[vdW-DF] WZr2Si2 (P4/mbm, No. 127): V/N = 17.7 Å3/atom
[rev-vdW-DF2] CrSbBi (C2/m, No. 12) (remark: doubtful: it relaxed to a cell whose proportions differ from the given one's by over 8%): V/N = 23.4 Å3/atom
[r²SCAN] AlTlCs2Cl6 (Fm-3m, No. 225), biaxial ε_∥ = +1.5%, (111) plane: V/N = 31.5 Å3/atom
[r²SCAN] SnCo8 (I4/mmm, No. 139), non-spin-polarized: V/N = 11.0 Å3/atom
[r²SCAN] Ca8Te3SeF8 (C2/m): V/N = 19.1 Å3/atom
[rev-vdW-DF2] ZrW3S7Te (P3m1, No. 156): V/N = 19.7 Å3/atom
[PET-OMat-S (machine-learned potential)] Cu3Au4Fe (Pmmm, No. 47): V/N = 15.0 Å3/atom
[r2SCAN+D4] carbon diselenide (CSe2) (P42/mnm, No. 136): V/N = 31.3 Å3/atom